When monoclinic MoPdTe₄ [Cm, #8] is calculated with HSE (remark: doubtful: it includes the strain energy of another functional's geometry), the ΔHf is -0.19 eV per atom. When tetragonal ordered Ag₃Ta₀.₅Nb₀.₅S₄ [P4̄m2, #115] is calculated with r²SCAN, the ΔHf is -0.58 eV per atom. We ran RPA@PBEsol on tetragonal MnCoHfSi₂ [I4̄m2, #119] (remark: doubtful: it includes the strain energy of another functional's geometry) and found that its ΔHf is -0.49 eV per atom. We ran HSE on cubic InAlO₃ [Pm3̄m, #221] (remark: doubtful: it includes the strain energy of another functional's geometry) and found that its ΔHf is -1.91 eV per atom. When tetragonal Li₃MgTl₄ [P4̄m2, #115] is calculated with PET-OMAD-S (machine-learned potential), the ΔHf is -0.13 eV per atom. When orthorhombic ordered LiAlSe₀.₅S₁.₅ [Amm2, #38] (P1 atomic arrangement with 50% mixed pairs) is calculated with GGA-PBEsol (remark: doubtful: it relaxed to a cell whose proportions differ from the given one's by over 8%), the ΔHf is -1.10 eV per atom. When Co7Ge3Si [P-6m2] is calculated with r²SCAN (remark: doubtful), the ΔHf is -0.04 eV per atom. When tetragonal Li₄Zn₅ [I4/mmm, #139] is calculated with GGA-PBEsol, the ΔHf is -0.14 eV per atom. When Cr2Ti3Hf2N7 [R3m] is calculated with PET-OMat-S (machine-learned potential), the ΔHf is -1.39 eV per atom. When MgGeO3 (phase not stated) is measured, the formation enthalpy is -1208.3 kJ/mol (298 K). When MgGeO3 [P4mm] is calculated with rev-vdW-DF2, the ΔHf is -2.05 eV per atom. When rhombohedral Sc₃IrO₆ [R3̄, #148] is calculated with r²SCAN-L (remark: doubtful: it includes the strain energy of another functional's geometry), the ΔHf is -2.96 eV per atom. When rhombohedral Pt₃AuSi₆ [R3̄m, #166] is calculated with r²SCAN, the ΔHf is -0.38 eV per atom. We ran PET-OMat-S (machine-learned potential) on rhombohedral Ga₄Y₃N₇ [R3m, #160] and found that its ΔHf is -0.67 eV per atom. When orthorhombic Pd₂AgSn [Pmmm, #47] is calculated with r²SCAN, the ΔHf is -0.30 eV per atom. When rhombohedral Mg₂CoCuO₆ [R3, #146] is calculated with GGA-PBEsol (remark: doubtful), the ΔHf is -1.44 eV per atom. We ran r²SCAN on tetragonal BaLuMn₂O₆ [P4/mmm, #123] (remark: doubtful: it includes the strain energy of another functional's geometry) and found that its ΔHf is -2.73 eV per atom. We ran r²SCAN-L on hexagonal Lu₃NiAl₃Ge₂ [P6̄2m, #189] (remark: doubtful: it includes the strain energy of another functional's geometry) and found that its ΔHf is -0.73 eV per atom. When trigonal Mg₃Cd₂ZnSe₆ [P3m1, #156] is calculated with SG4, the ΔHf is -0.84 eV per atom. We ran GGA-PBEsol on rhombohedral RuPt₃GeSi₃ [R3, #146] and found that its ΔHf is -0.48 eV per atom. When monoclinic Fe₂S₃N [Cc, #9] is calculated with r²SCAN+rVV10, the ΔHf is -0.29 eV per atom. We ran r²SCAN+rVV10 on cubic Pt₇Ag [Fm3̄m, #225] and found that its ΔHf is -0.01 eV per atom. When ThCu2Sb2 [P-3m1] is calculated with TM, the ΔHf is -0.39 eV per atom. We ran HSE on tetragonal Ba₂BiNbO₆ [I4/m, #87] and found that its ΔHf is -2.56 eV per atom. When orthorhombic ZnInGaSnN₄ [Amm2, #38] (Cm atomic arrangement with 50% mixed pairs) is calculated with DFT-LDA (remark: doubtful: it includes the strain energy of another functional's geometry), the ΔHf is -0.26 eV per atom.